| formula | symmetry | case | method | remark | result |
|---|---|---|---|---|---|
| BaSr2Zr3O9 | P4/mmm | - | r²SCAN | - | ΔE_f -3.56 eV atom⁻¹ |
| Na2BaSrSb2 | P-4m2 | - | DFT-LDA | - | atomic volume 36.5 A^3/atom |
| cyclohexasulfur (sulfur) | - | at 2 GPa | DFT-LDA | - | lowest ω_opt(Γ) (< 0 if imaginary) 137.3 cm⁻¹ |
| K4OCl2 | I4/mmm | - | N12 | - | lowest ω_opt(Γ) (< 0 if imaginary) 40.04 cm⁻¹ |
| KGeBi | R3m | - | GGA-PBEsol | - | G_H 15.39 GPa; aggregate Young's modulus Y (VRH) 38.25 GPa; C11 53.24 GPa; C12 16.44 GPa; C13 11.84 GPa; C33 39.33 GPa |
| MoSiGe | P3212 | - | HSE | - | computed minimum vertical band gap 0.963 eV |
| Na2PbCl6 (sodium hexachloroplumbate) | P-3m1 | - | HSE | without LO-TO splitting | ω_max(Γ) 285 cm⁻¹ |
| Rb2Ga2SeTe3 | C2 | - | GGA-PBEsol | - | bulk modulus 20 GPa |
| InGaPAs | Pm | - | SevenNet-l3i5 (machine-learned potential) | - | ΔE_f -0.30 eV atom⁻¹ |
| Ta2MoAu | Fm-3m | - | r²SCAN+SOC | - | atomic volume 17.1 A^3/atom |
| K4SiCN4 | C2/m | - | GGA-PBEsol | - | G_H 11.66 GPa; aggregate Young's modulus Y (VRH) 30.80 GPa; highest zone-center phonon frequency of the computed cell 1942 cm⁻¹; ν_H 0.320; isotropic aggregate V_P 4.540 km/s; transverse wave speed c_T in a polycrystalline solid 2.334 km/s |
| Hf5Cd | P4/mmm | - | DFT-LDA | - | DOS near E_F (about ±0.2 eV) 1.193 states/eV per atom |
| Ga3AlN3P | R3m | - | GGA-PBEsol | - | C33 293.7 GPa; C44 69.36 GPa; ν_H 0.268; empirically estimated Vickers hardness 12.34 GPa; isotropic aggregate V_P 7.265 km/s; transverse wave speed c_T in a polycrystalline solid 4.091 km/s |
| K2NbBiO6 | Fm-3m | - | r²SCAN | doubtful | harmonic average of the effective mass of holes over crystal directions 1.446 m0 |
| Sr6SnPbNF | F-43m | - | GW (G0W0 from r²SCAN) | - | computed band gap E_g 0.54 eV |
| Cu3AlS4 | I-42m | - | DFT-LDA | - | DOS near E_F (about ±0.2 eV) 0.687 states/eV per atom |
| LiScIrAs | F-43m | on the lattice of LiScIrSb | HSEsol | - | computed band gap E_g 0.00 eV |
| Li2CrO2 | P-3m1 | - | HSE | not the ground state; without LO-TO splitting | ω_max(Γ) 833 cm⁻¹ |
| YBS3 | C2/m | - | optB88-vdW | - | atomic volume 18.1 A^3/atom |
| Zn4GeSe5 | I4 | - | r²SCAN | doubtful | harmonic average of the effective mass of holes over crystal directions 0.569 m0 |
| SrGa4O7 | C2/c | +1.5% uniaxial strain along [010] | HSE06+BSE | - | n(589 nm) with excitonic effects 1.835 |
| Al2BP3 | I-4m2 | +6.75% shear strain between [110] and [001] | PBEsol on HSE06 bands with spin–orbit coupling | doubtful | isotropic average of the electron mobility at T = 300 K 454.1 cm²/(V s) |
| CsRb2Ir3Se6 | Cm | - | MACE-MPA-0 (machine-learned potential) | - | bulk modulus 55 GPa |
| Be2HgZnTe4 | Cm | - | GGA-PBEsol | doubtful | electron effective mass m* 0.22 m0 |
| ZrTe2 (zirconium ditelluride) | R-3m | at 3 GPa | rVV10 | - | lowest ω_opt(Γ) (< 0 if imaginary) 97.75 cm⁻¹ |
| Ga2AlP2As | P3m1 | +3.6% biaxial strain in the (0001) plane | HSE | - | computed minimum vertical band gap 1.653 eV |
| TiWCN | I41md | - | HSE | - | ΔE_f -0.68 eV atom⁻¹ |
| NbPt | P4/nmm | - | HSE | - | DOS near E_F (about ±0.2 eV) 0.482 states/eV per atom; mean Fermi speed 5.988 10⁵ m/s; G_H 57.11 GPa; aggregate Young's modulus Y (VRH) 158.3 GPa; C11 337.6 GPa; C12 158.8 GPa |
| RbBrF2 | P63/mmc | +2.25% shear strain between [0001] and [1-100] | DFT-LDA | - | strain energy E_s -0.106 meV per atom; shearing stress (τ) -0.062 GPa |
| AuSb | I4/mmm | - | r²SCAN | - | product of resistivity and electron mean free path in the ab plane 8.069 10⁻¹⁶ Ω m² |
| Zr4N2SbS | P-6m2 | - | GGA-PBEsol | - | lowest ω_opt(Γ) (< 0 if imaginary) 98.06 cm⁻¹; ρ_ph(300 K) in the ab plane 22.06 μΩ-cm; λ_ep 0.368; average distance an electron travels between collisions at 300 K 7.765 nm |
| BaPtO3 (barium platinate) | Cmcm | - | PET-OMat-S+D3(BJ) (machine-learned potential) | - | mean κ_lat (T = 300 K) 19.53 W m⁻¹ K⁻¹; mean κ_lat of the monoisotopic crystal at T = 300 K 19.79 W m⁻¹ K⁻¹ |